crystal & space group & method & remark & bulk modulus K [GPa] \\
\hline
GaTa$_2$Hf$_2$Si & C2 & r²SCAN & - & 174 \\
Pt$_2$YMg & P4/mmm & r²SCAN & doubtful: it relaxed to a cell whose proportions differ from the given one's by over 8% & 124 \\
Hg$_2$Cd$_3$ZnS$_4$Se$_2$ & P1 & Stillinger-Weber (force field) & - & 63 \\
Al$_2$PtCo & P2$_1$ & r²SCAN & - & 176 \\